Computed values

optB88-vdW//r²SCAN+rVV10 run on W(110) + (2×1)-O(3-fold hollow) at θ = 1/2, reaction MoCl5 → MoCl4* + Cl* at a full inhibitor layer of (dimethylamino)trimethylsilane (bound by SiMe3(NMe2) → SiC3H9* + C2H6N*; 1.2 per nm²), supercell area of 1.70 nm² (remark: not checked against measurements; its electronic state is in doubt) finished: E(adsorbed products) − E(separated reactants) = -2.21 eV
HSE06-D3(BJ)//r²SCAN+rVV10 run on a-SiO2 with a surface OH coverage of 4.1 per nm², reaction O-H* + Ta(NtBu)(NMe2)3 → O-Ta(NHtBu)(NMe2)3* (Ta(NtBu)(NMe2)3 = (tert-butylimido)tris(dimethylamido)tantalum) at a full inhibitor layer of (dimethylamino)trimethylsilane (bound by SiMe3(NMe2) + H* → SiC3H9* + C2H7N; 2.8 per nm²), less one molecule per cell,, supercell area of 1.45 nm² (remark: not checked against measurements; one patch of a glass that a learned potential made; the slab has a lower form) finished: E(adsorbed products) − E(separated reactants) = -1.16 eV
optB88-vdW//r²SCAN+rVV10 run on clean copper (111) surface, reaction [C8H20NSi]* + Ru(EtCp)2 → EtCp* + [C8H20NSi]Ru(EtCp)* (Ru(EtCp)2 = bis(ethylcyclopentadienyl)ruthenium) at a full inhibitor layer of butyl(dimethylamino)dimethylsilane (bound by SiMe2(nBu)(NMe2) → SiC8H20N* + ½ H2; 1.3 per nm²), supercell area of 1.48 nm² (remark: not checked against measurements) finished: E(adsorbed products) − E(separated reactants) = 1.51 eV
RPBE//r²SCAN+rVV10 run on TiN(111) with a full monolayer of O at the next-layer N lattice sites and 1/3 ML H bonded to O, reaction Ru(acac)2(CO)2 → Ru(acac)2(CO)* + CO (Ru(acac)2(CO)2 = bis(acetylacetonato)dicarbonylruthenium), supercell area of 1.62 nm² (remark: not checked against measurements) finished: E(adsorbed products) − E(separated reactants) = 1.92 eV, ΔE, separated reactants → separated products = 1.79 eV, energy required to desorb the gaseous product = -0.12 eV
optB88-vdW//r²SCAN+rVV10 run on hydroxylated wurtzite ZnO(0001), with 5.6 bridging OH per nm², reaction O-H* + MoCl5 → O-MoCl4* + HCl, 1.08 nm² cell (remark: not checked against measurements; the polar slab has an unscreened field) finished: E(adsorbed products) − E(separated reactants) = -3.02 eV, ΔE, separated reactants → separated products = -2.68 eV, energy required to desorb the gaseous product = 0.34 eV
ωB97M-V//r²SCAN+rVV10 run on HfO2 (amorphous, bare surface), reaction [C6H5N]H* + HfCl4 → [C6H5N]HfCl3* + HCl at a full inhibitor layer of aniline (bound by aniline → C6H6N* + H*; 1.7 per nm²), less one molecule per cell,, supercell area of 1.19 nm² (remark: not checked against measurements; one patch of a glass that a learned potential made; the reference layer relaxed to a lower form) finished: ΔE, separated reactants → separated products = -1.54 eV
ωB97M-V//r²SCAN+rVV10 run on amorphous Si3N4 with 4.3 NH2 and 4.3 NH per nm², reaction N-H* + CCTBA → N-Co2(CO)6(C6H10·H)* (with further changes of bonds; CCTBA = dicobalt hexacarbonyl tert-butylacetylene), 1.16 nm² cell (remark: not checked against measurements; its edge-sharing tetrahedra may be unusually reactive; its electronic state is in doubt; one patch of a glass that a learned potential made; other bonds change too; the slab has a lower form) finished: E(adsorbed products) − E(separated reactants) = -0.12 eV
ωB97M-V//r²SCAN+rVV10 run on OH/H-terminated Si(100)-(2×1) (one of each per dimer, all OH on the same side of the dimer row), reaction O-H* + RuCp2 → O-Ru(C5H5)* + CpH (RuCp2 = bis(cyclopentadienyl)ruthenium), supercell area of 1.18 nm² (remark: not checked against measurements) finished: E(adsorbed products) − E(separated reactants) = 0.74 eV, ΔE, separated reactants → separated products = 2.32 eV, E(separated products) − E(separated reactants), with the surface annealed = 1.97 eV, energy required to desorb the gaseous product = 1.58 eV
RPBE//r²SCAN+rVV10 run on clean cobalt (0001) surface, reaction C4H10O3P* → C4H10O2P* + O* at a full inhibitor layer of butylphosphonic acid (bound by BuPO3H2 → PC4H10O3* + ½ H2; 5.4 per nm²), supercell area of 1.47 nm² (remark: r2SCAN+rVV10 missed its lab check on layers' densities and losses; the products may lie far above their lowest places) finished: ΔE_rxn (adsorbed products) = 1.92 eV
r²SCAN+rVV10 run on clean platinum (111) surface, reaction Hf(NMe2)4 → Hf(NMe2)3* + NMe2* (Hf(NMe2)4 = tetrakis(dimethylamido)hafnium) at a full inhibitor layer of pyridine (bound by pyridine → C5H4N* + ½ H2; 4.2 per nm²), less one molecule per cell,, supercell area of 1.67 nm² (remark: not checked against measurements) finished: E(adsorbed products) − E(separated reactants) = 0.78 eV
optB88-vdW//r²SCAN+rVV10 run on bare Ru(0001), reaction Ru(tmm)(CO)3 → Ru(tmm)(CO)2* + CO* (Ru(tmm)(CO)3 = tricarbonyl(trimethylenemethane)ruthenium) at a full inhibitor layer of imidazole (bound by imidazole → C3H3N2* + ½ H2; 4.4 per nm²), 1.57 nm² cell (remark: not checked against measurements; the inhibitors move aside, over an unknown barrier) finished: E(adsorbed products) − E(separated reactants) = -0.70 eV
optB88-vdW//r²SCAN+rVV10 run on bare Rh(111), reaction MoO2Cl2 → MoOCl2* + O* at a full inhibitor layer of butanethiol (bound by BuSH → C4H9S* + ½ H2; 7.0 per nm²), less one molecule per cell,, 0.99 nm² cell (remark: not checked against measurements; its electronic state is in doubt; r2SCAN+rVV10's magnetism here may be an artefact; the reference layer relaxed to a lower form) finished: E(adsorbed products) − E(separated reactants) = 0.96 eV
rev-vdW-DF2//r²SCAN+rVV10 run on disordered RuO2 adlayer on Ru(0001) with surface OH coverage of 3.8 per nm² (model of native RuOx on Ru), reaction Ru(EtCp)2 → C14H17Ru* + H* (by C-H scission; Ru(EtCp)2 = bis(ethylcyclopentadienyl)ruthenium) at a full inhibitor layer of acetic acid (bound by AcOH + OH* → C2H3O2* + H2O; 3.8 per nm²), supercell area of 1.57 nm² (remark: not checked against measurements; its electronic state is in doubt; one patch of a glass that a learned potential made) finished: E(adsorbed products) − E(separated reactants) = 0.14 eV
rev-vdW-DF2//r²SCAN+rVV10 run on amorphous MoO3 with 4.1 OH per nm² (a model of molybdenum's native oxide), reaction O-[C5H5N]* + MoO2Cl2 → O-MoOCl2(O[C5H5N])* at a full inhibitor layer of pyridine (bound by pyridine → C5H4N* + H*; 2.0 per nm²), less one molecule per cell,, 1.46 nm² cell (remark: not checked against measurements; one patch of a glass that a learned potential made) finished: E(adsorbed products) − E(separated reactants) = 0.26 eV
r²SCAN+rVV10 run on distorted cubic TaN(100), bare, reaction Ru(EtCp)(dmpd) → C14H19Ru* + H* (by C-H scission, with the H going to the surface's N; Ru(EtCp)(dmpd) = (2,4-dimethylpentadienyl)(ethylcyclopentadienyl)ruthenium), supercell area of 1.54 nm² (remark: not checked against measurements; a structure isn't fully relaxed; the ideal slab's distortion is peculiar to this cell) finished: ΔE, separated reactants → adsorbed products, annealed surface = -2.81 eV
rev-vdW-DF2//r²SCAN+rVV10 run on H-terminated Si0.5Ge0.5(100)-(2×1) (one H per dimer atom), reaction Ge-H* + MoCl5 → Ge-Cl* + MoHCl4, supercell area of 1.22 nm² (remark: not checked against measurements; one random arrangement of the alloy) finished: E(adsorbed products) − E(separated reactants) = -0.58 eV, ΔE, separated reactants → separated products = -0.02 eV, energy required to desorb the gaseous product = 0.56 eV
optB88-vdW//r²SCAN+rVV10 run on a-Al2O3 with a surface OH coverage of 7.2 per nm², reaction O-H* + MoO2(acac)2 → O-MoO2(acac)* + Hacac (MoO2(acac)2 = bis(acetylacetonato)dioxomolybdenum) at a full inhibitor layer of acetylacetone (enol) (bound by Hacac + OH* → C5H7O2* + H2O; 3.6 per nm²), less one molecule per cell,, supercell area of 1.11 nm² (remark: not checked against measurements; one patch of a glass that a learned potential made; the inhibitors move aside, over an unknown barrier; the slab has a lower form) finished: E(adsorbed products) − E(separated reactants) = -0.67 eV, ΔE, separated reactants → separated products = -0.10 eV
r²SCAN+rVV10 run on wurtzite-structure (B4) CoO(0001) with 5.7 bridging OH per nm², standing in for the native oxide of cobalt, reaction Ru(tmm)(CO)3 → C7H5O3Ru* + H* (by C-H scission, and then H2O leaves to the gas; Ru(tmm)(CO)3 = tricarbonyl(trimethylenemethane)ruthenium) at a full inhibitor layer of 3-hexyne (bound by hexyne + H* → C6H11*; 2.8 per nm²), supercell area of 1.40 nm² (remark: not checked against measurements) finished: E(adsorbed products) − E(separated reactants) = 2.12 eV, ΔE, separated reactants → separated products = 3.44 eV
rev-vdW-DF2//r²SCAN+rVV10 run on H-passivated Ge(100)-2×1 with each dimer atom bonded to one H, reaction Ge-H* + B2H6 → Ge-B2H5* + H2, supercell area of 1.28 nm² (remark: not checked against measurements; other bonds change too) finished: E(adsorbed products) − E(separated reactants) = -0.15 eV, ΔE, separated reactants → separated products = -0.10 eV, energy required to desorb the gaseous product = 0.05 eV
HSE06-D3(BJ)//r²SCAN+rVV10 run on O-MoOF3*-bearing amorphous WO3 surface (4.1 OH per nm², representing native WOx) formed by O-H* + MoOF4 → O-MoOF3* + HF, reaction MoOF3* + H2 → MoHF3(OH)*, supercell area of 1.46 nm² (remark: not checked against measurements; one patch of a glass that a learned potential made; the precursor's own reaction is doubtful) finished: ΔE, separated reactants → adsorbed products, annealed surface = 0.96 eV
r²SCAN+rVV10 run on clean tantalum (110) surface, reaction Hf(NMe2)4 → HfC6H18N3* + C2H5N* + H* (in which further bonds part too; Hf(NMe2)4 = tetrakis(dimethylamido)hafnium), supercell area of 1.23 nm² (remark: not checked against measurements) finished: E(adsorbed products) − E(separated reactants) = -5.51 eV
r²SCAN+rVV10 run on clean molybdenum (110) surface, reaction MoO2Cl2 → MoO2Cl2* (between the inhibitors) at a full inhibitor layer of octylphosphonic acid (bound by OctPO3H2 → PC8H18O3* + ½ H2; 5.9 per nm²), less one molecule per cell,, supercell area of 1.54 nm² (remark: not checked against measurements; a product has no bond to the surface, and might desorb; other bonds change too; the reference layer relaxed to a lower form) finished: E(adsorbed products) − E(separated reactants) = -2.97 eV